r2SCAN predicts that monoclinic Mg₈Tl (110) (C2/m, #12) has a work function Φ of 3.79 eV.
r2SCAN predicts that the (520) surface of Ta3Al2N (P4132) has a work function Φ of 3.97 eV.